- Eu2YTaO7 (Cmcm, no. 63): r²SCAN effective density of states in the valence band at 300 K 9.3e+19 cm^-3, energy offset ΔE to the next same-spin valence band 0.14 eV, ΔE to VB top of opposite spin 0.90 eV
- HgAlICl4 (C2/m, no. 12): r2SCAN+rVV10 energy above hull (E_hull) 64 meV/atom, atomisation energy per atom 2.85 eV atom⁻¹, mass per unit volume 3.27 g cm⁻³, DFT+SOC formation energy -1.245 eV atom⁻¹
- K2SrF4 (Pbam, no. 55): r²SCAN E(VB) − E(VB−1) 0.00 eV
- La6Ni2Rh (P2_1/c, no. 14): r²SCAN plasma frequency 1.82 eV, Fermi-surface rms average of vF 2.06 ×10⁵ m/s, electrical resistivity times electron MFP 33.4 ×10⁻¹⁶ Ω m², ħω_p,min 1.74 eV, ωp,max 1.93 eV, ρ0λ along the best axis 29.5 ×10⁻¹⁶ Ω m²
- CaB2S3O13 (P2_1/m, no. 11): r²SCAN shear modulus μ 32.1 GPa, Young's modulus E 77.4 GPa, transverse contraction ratio 0.21, mass per unit volume 2.83 g cm⁻³, bulk modulus 38.8 GPa, universal anisotropic index 1.5
- YCuGa2 (R-3m): r²SCAN Ga 4p electron count per atom (filled states) 2.4, DOS-weighted average of E − EF over occupied Ga 4p states -2.85 eV
- Rh2SnTe (P2_1/c, no. 14): HSE theoretical fundamental gap including spin–orbit effects 0.00 eV
- Ba4YCo3O12 (Cm, no. 8): r2SCAN+U paramagnetic Curie–Weiss temperature 16 K
- PTO (PbTiO3) (P2_1/c, no. 14): HSE theoretical energy gap 3.14 eV
- BaCaCu2As2 (P-3m1): r²SCAN total solar absorptance of an opaque surface 61 %, daylight transmission at 10 nm thickness 28 %, width of the photon-energy range with hyperbolic dispersion 0.00 eV, average interband ε₂ between 800 and 2500 nm 1.5
- RbPtPaTe3 (Cmcm): r2SCAN+rVV10 barycentre of the filled part of the Pa 5f band referenced to the valence band edge Ev -1.37 eV, Te 5s electron count per atom (filled states) 1.7, barycentre of the filled part of the Te 5s band referenced to the valence band edge Ev -11.47 eV, Te 5p electron count per atom (filled states) 4.3, barycentre of the filled part of the Te 5p band referenced to the valence band edge Ev -3.11 eV
- Pd2Cu4Au5 (P-1, no. 2): r²SCAN Pd 4d partial density of states at the Fermi level per eV per Pd atom 0.29, Cu 3d partial density of states at the Fermi level per eV per Cu atom 0.10, Au 5d partial density of states at the Fermi level per eV per Au atom 0.081
- Cd2(BO3)F (Pnma): r²SCAN E(VB) − E(VB−1) 0.08 eV
- YPt2Ga2 (I4/mmm, no. 139): r²SCAN real part of the dielectric constant at a wavelength of 633 nm -12, optical dielectric constant (imaginary part, 633 nm) 9.3
- BiRhGeO6 (P-31c): r²SCAN normalized volume derivative of the magnetic moment, (V/M)(dM/dV) 2.67, bulk modulus 122 GPa
- Mn3Ti3Se8 (R-3m, no. 166): r²SCAN E_f -1.12 eV atom⁻¹